YScIn2Te4 in P2/m was studied in r²SCAN+rVV10, where its ε″ (interband, 3 eV) equals 15 and its ε″ (interband, 5 eV) equals 9.0.
Within r2SCAN meta-GGA, TmHg in Pm-3m is found to have an ε″ (interband, 3 eV) of 14 and an ε″ (interband, 5 eV) of 4.2.
Hf2Zr3Rh in Cmmm was studied in r2SCAN meta-GGA, where its ε″ (interband, 3 eV) equals 15 and its ε″ (interband, 5 eV) equals 10.
Sr2Pd2ZnGa in Ibam was studied in r2SCAN meta-GGA, where its ε″ (interband, 0.5 eV) equals 74, its ε″ (interband, 0.75 eV) equals 43, its ε″ (interband, 1 eV) equals 23, its ε″ (interband, 1.25 eV) equals 17, its ε″ (interband, 1.5 eV) equals 18 and its ε″ (interband, 2 eV) equals 11.
LaY2Ga in P4/mmm was studied in r2SCAN meta-GGA, where its ε″ (interband, 3 eV) equals 12 and its ε″ (interband, 5 eV) equals 4.5.
Sc3Ni3Al in Cmcm was studied in r2SCAN meta-GGA, where its ε″ (interband, 0.5 eV) equals 90, its ε″ (interband, 0.75 eV) equals 58, its ε″ (interband, 1 eV) equals 38, its ε″ (interband, 1.25 eV) equals 28, its ε″ (interband, 1.5 eV) equals 22 and its ε″ (interband, 2 eV) equals 17.
LaRhCuSi2 in I-4m2 was studied in r2SCAN meta-GGA, where its ε″ (interband, 3 eV) equals 11 and its ε″ (interband, 5 eV) equals 9.2.
Y2PtGe in P21/m was studied in r2SCAN meta-GGA, where its ε″ (interband, 3 eV) equals 8.4 and its ε″ (interband, 5 eV) equals 9.8.
Within r2SCAN meta-GGA, Ta3Al5 in Cmmm is found to have an ε″ (interband, 3 eV) of 17 and an ε″ (interband, 5 eV) of 11.
Within r2SCAN meta-GGA, Ni4IrGa5 in P4/mmm is found to have an ε″ (interband, 3 eV) of 8.9 and an ε″ (interband, 5 eV) of 10.
Within r²SCAN+rVV10, BaMgAgBi2 in I-4m2 is found to have an ε″ (interband, 3 eV) of 14 and an ε″ (interband, 5 eV) of 6.8.
Within r2SCAN meta-GGA, Fe5Rh4Pd in P4/mmm is found to have an ε″ (interband, 3 eV) of 22 and an ε″ (interband, 5 eV) of 6.3.
CuIn4 in P4/mmm was studied in r2SCAN meta-GGA, where its ε″ (interband, 0.5 eV) equals 98, its ε″ (interband, 0.75 eV) equals 59, its ε″ (interband, 1 eV) equals 46, its ε″ (interband, 1.25 eV) equals 38, its ε″ (interband, 1.5 eV) equals 40 and its ε″ (interband, 2 eV) equals 20.
BaIrAl4 in Pmma was studied in r2SCAN meta-GGA, where its ε″ (interband, 0.5 eV) equals 29, its ε″ (interband, 0.75 eV) equals 20, its ε″ (interband, 1 eV) equals 19, its ε″ (interband, 1.25 eV) equals 18, its ε″ (interband, 1.5 eV) equals 21 and its ε″ (interband, 2 eV) equals 17.
Mg5Pd2Pt in Pbam was studied in r2SCAN meta-GGA, where its ε″ (interband, 0.5 eV) equals 148, its ε″ (interband, 0.75 eV) equals 79, its ε″ (interband, 1 eV) equals 41, its ε″ (interband, 1.25 eV) equals 22, its ε″ (interband, 1.5 eV) equals 14 and its ε″ (interband, 2 eV) equals 9.9.
Mg2Rh5B2As in P4/mbm was studied in r2SCAN meta-GGA, where its ε″ (interband, 3 eV) equals 15 and its ε″ (interband, 5 eV) equals 6.8.